DFT results

compound & space group & theory & shear modulus μ [GPa] & Young's modulus [GPa] \\
\hline
α-Cs2MoO4 & Pnma & r2SCAN+rVV10 & 11 & 29 \\
NbTiAlO$_6$ & I4, tetragonal & r2SCAN meta-GGA & 42 & 112 \\
Sc$_2$ZnSe$_4$ & Pnma, orthorhombic & r2SCAN meta-GGA & 32 & 83 \\
Li$_3$As$_4$O$_{12}$ & C2/m, monoclinic & r2SCAN+rVV10 & 52 & 132 \\
Lu6Zr21C26 & I4mm & r2SCAN meta-GGA & 146 & 352 \\
Co$_2$FeB & Pnma, orthorhombic & r2SCAN meta-GGA & 112 & 290 \\
Ti$_5$Si$_3$Te & C2/c, monoclinic & r2SCAN meta-GGA & 81 & 199 \\
LaNi4 & R-3m & DFT (PBEsol) & 47 & 125 \\
PbSr$_7$S$_8$ & P4/mmm, tetragonal & r2SCAN+rVV10 & 35 & 86 \\
AlRu$_2$As & P2$_1$, monoclinic & r2SCAN meta-GGA & 94 & 242 \\
Pd$_6$SiTe$_2$ & P$\bar{6}$2m, hexagonal & DFT (PBEsol) & 11 & 33 \\
Y2ThSiON4 & Cmc21 & r2SCAN meta-GGA & 52 & 132 \\
Cr$_4$Ge$_2$O$_9$Cl$_2$ & P321, trigonal & r2SCAN+U+rVV10 & 26 & 63 \\
AlCdMgLiS$_4$ & Pc, monoclinic & r2SCAN+rVV10 & 21 & 55 \\
Mg$_2$Ag$_3$AsO$_6$ & P6$_3$/mcm, hexagonal & r2SCAN meta-GGA & 46 & 125 \\
PtMgPr & P$\bar{6}$2m, hexagonal & r2SCAN meta-GGA & 24 & 67 \\
TaAl$_3$O$_7$ & P$\bar{1}$, triclinic & r2SCAN meta-GGA & 112 & 285 \\
AuRhLaSi & Cmcm, orthorhombic & DFT (PBEsol) & 38 & 104 \\
Ni8SiSe15 & Cm & r2SCAN meta-GGA & 49 & 123 \\
V$_4$Al$_2$O$_{13}$ & C2/m, monoclinic & r2SCAN meta-GGA & 74 & 192 \\
Mg3Ga6As8 & P-42m & r2SCAN meta-GGA & 40 & 100 \\
Sc$_2$La$_2$Si$_2$B & I4/mmm, tetragonal & r2SCAN meta-GGA & 43 & 107 \\
Pt3In5 & P4/nmm & r2SCAN meta-GGA & 30 & 83 \\
La$_3$Ba$_2$As$_2$S$_3$ & I4/mmm, tetragonal & r2SCAN meta-GGA & 35 & 88 \\
Li4CaW3O12 & P2/c & DFT (PBEsol) & 42 & 106 \\
Sb$_3$SeS$_3$ & P$\bar{1}$, triclinic & r2SCAN+D4 & 9 & 22 \\
Co$_2$WNbBC & Pmc2$_1$, orthorhombic & DFT (PBEsol) & 187 & 475 \\
TaHfN$_3$ & R$\bar{3}$, rhombohedral & r2SCAN meta-GGA & 114 & 297 \\
GaNi$_6$Ge$_2$Sb & P2$_1$/c, monoclinic & r2SCAN meta-GGA & 62 & 166 \\
V$_2$Y$_2$CaSi$_3$O$_{12}$ & I4$_1$/acd, tetragonal & r2SCAN meta-GGA & 77 & 199 \\
ReW$_2$Ca$_2$CsO$_{12}$ & C2/c, monoclinic & r2SCAN meta-GGA & 18 & 48 \\
AgTmGe & P$\bar{6}$2m, hexagonal & r2SCAN meta-GGA & 60 & 148 \\